Simulation summary

Within dielectric-dependent range-separated hybrid r²SCAN, an adatom of Ge on free-standing monolayer GeSe (puckered) (remark: a charge is only barely stable) is found to have a stable charge state at midgap Fermi level of 0.00 e, a most positive thermodynamically stable charge of 2 e and a lowest thermodynamically stable charge state of -2 e.

Within DFT-r2SCAN, a Ga atom (bonded to 4 O; 3.87 Å from the defect) at an O vacancy holding two H (charge +2; as one H on metal and a hydroxyl; the missing O was bonded to 2 In, 1 Ga and 1 Zn; nearest metals Ga at 1.9 Å, Zn at 2.1 Å, In at 2.3 Å, In at 2.5 Å and Zn at 3.3 Å) in non-crystalline InGaZnO4 formed by cooling at 3 kelvin per picosecond (remark: such values missed their lab check; a learned potential made the glass) is found to have a ⁷¹Ga quadrupolar coupling constant C_Q of -17.7 MHz and an asymmetry parameter η of the electric field gradient tensor of 0.28.

Within DFT-r2SCAN, an O atom (bonded to 2 In and 1 Ga; 3.61 Å from the defect) at an O vacancy holding one H (charge +1; as H on metal; the missing O was bonded to 1 In and 2 Ga; nearest metals Ga at 2.1 Å, Ga at 2.5 Å, In at 3.1 Å, Ga at 3.2 Å and Ga at 3.6 Å) in amorphous oxide of In and Ga in the atomic ratio 2:1 (remark: not checked against measurements; a learned potential made the glass; without the cell's charged background, about 0.2 eV higher per unit of positive charge; with the core hole its sign may differ) is found to have an initial-state oxygen 1s core-electron binding energy minus its mean value in the film without defects of -0.23 eV and an O 1s binding energy shift without final-state effects, relative to the same atom in the absence of the defect of -0.09 eV.

Within r²SCAN+rVV10 with HSE06 band edges, an interstitial nickel atom in 2H-MoSe2 (at the chemical-potential limit giving the lowest formation energy, Δμ(Ni) = 0 eV (elemental reference)) (remark: a lower state may be missing; the defect may not keep this charge in a larger cell; not checked against measurements) is found to have a defect formation energy ΔH_D,q (q = +2, E_F = E_V) of 1.00 eV.

Ru on C's site in 4H-SiC (space group P63mc) (on the 2a site with 4 Si neighbours at a mean 1.89 Å) was studied in DFT-HSE06 (remark: less sure for a partly filled d or f shell; a charge may not be stable; the host's gap may be too narrow), where its (0/−1) defect level above the top of the valence band equals 2.83 eV, its (0/−1) defect level below the bottom of the conduction band equals 0.31 eV, its (−1/−2) defect level above the top of the valence band equals 2.90 eV and its (−1/−2) defect level below the bottom of the conduction band equals 0.24 eV.

Within DFT-PBEsol, a single Mo adatom on a single pseudomorphic layer of Ru on Cu(111) (remark: not checked against measurements; a lower route may have been missed; the adatom is partly embedded, or the surface buckles under it; the added element's arrangement is assumed) is found to have a ΔE_hop, easy direction of 0.618 eV.

Within transition-state theory on ωB97M-V//PBE0-D3(BJ), the gas-phase reaction WEt6 + NH3 → WEt5(NH2) + C2H6 (remark: not checked against measurements; the barrier from the reactants' complex may be much higher) is found to have a log10 of the effective first-order rate constant in s⁻¹ for 100 Pa of coreactant at 200 °C of -6.1, a log10 of the effective first-order rate constant in s⁻¹ for 100 Pa of coreactant at 300 °C of -4.6 and a log10 of the effective first-order rate constant in s⁻¹ for 100 Pa of coreactant at 400 °C of -3.5.

The reaction Si-H* + GaMe3 → Si-GaMe2* + CH4 (ligand exchange on a hydrogen-ended surface) on Si(100)-(2×1), with one H on each dimer atom (1.18 nm² cell) was studied in r²SCAN+rVV10, where its R(H-C) in the transition-state geometry, new bond equals 1.57 Å, its R(Ga-Si) in the transition-state geometry, new bond equals 2.69 Å, its transition-state interatomic distance of the Si–H bond broken in the reaction equals 1.86 Å, its transition-state interatomic distance of the Ga–C bond broken in the reaction equals 2.17 Å and its lower bound on the imaginary frequency of the transition state equals 1141 cm⁻¹.

Within HSE06-D3(BJ)//r²SCAN+rVV10, the etch step (*Ge)(*GeH)(*Si)Si(OH) + HF(g) + HF(g) → (*Ge)(*Si)SiF(OH) + *GeH2 + HF(g) (HF breaking the Si-Ge dimer bond, with a second HF as the proton's relay) on OH/H-terminated Si0.5Ge0.5(100) (OH on Si and H on Ge in each dimer, alternating sides of the row) (Si site, nearest neighbors before the step: O 1.66 Å, Si 2.36 Å, Ge 2.40 Å, Ge 2.46 Å, bond broken: 2.46 Å, cell area: 1.22 nm²) (remark: its k-points omit Γ, so the gap may be too wide; one random arrangement of the alloy) is found to have a computed electronic band gap of the thin slab prior to the step, with surface states included of 1.89 eV, an energy of the highest occupied state of the initial slab, referenced to vacuum of -4.99 eV, a vacuum-aligned LUMO level of the starting slab of -3.10 eV, a computed gap between the highest occupied and lowest unoccupied levels of the thin slab, surface states included, after the step and loss of any gaseous product of 1.95 eV, a vacuum-aligned highest occupied level of the product slab, free of gaseous products of -4.97 eV and a lowest unoccupied energy level of the slab relative to vacuum after the reaction step and removal of any gaseous product of -3.02 eV.

Within r²SCAN+rVV10, rock salt AlN with Mg on 8.33% of the cation sites and Si on 8.33% of the cation sites (stress-free, one quasi-random Al40Mg4Si4N48 cell) is found to have an Al effective coordination number of 5.9, a mean bond length around Al of 2.018 Å, a Si effective coordination number of 5.9, a mean bond length around Si of 1.935 Å, a Mg effective coordination number of 6.0 and a mean bond length around Mg of 2.101 Å.

Within ωB97M-V/C-PCM//B3LYP-D4, H2PO4⁻-induced splitting of Si(OSiH3)F2-OSiH3 (SiO2 model cluster) at its Si–O bond under aqueous conditions (3 extra explicit H2O, [etchant] = 1 M, associative pathway) (remark: this method missed its lab check) is found to have a free energy of the pre-reaction complex with respect to the isolated reactants at 25 °C of 19.7 kJ/mol, a relative free energy ΔG of the adduct IM1 at 25 °C (separated reactants taken as zero) of -3.0 kJ/mol, a ΔG‡(TS2) with respect to the separated reactants for Si–O bond formation at 25 °C of 25.9 kJ/mol, a relative Gibbs energy of the adduct INT2 (25 °C, separated reactants as zero) of 9.7 kJ/mol, a Gibbs energy ΔG at 25 °C of the third intermediate (an adduct) referenced to infinitely separated reactants of 38.6 kJ/mol and a Gibbs free energy of the fourth intermediate (adduct) relative to the separated reactants at 25 °C of 27.7 kJ/mol.

Within CCSD(T)//PBE0-D3(BJ), the gas-phase reaction [GaF3]2 → 2 GaF3 is found to have a 298 K dissociation enthalpy of 173.2 kJ/mol.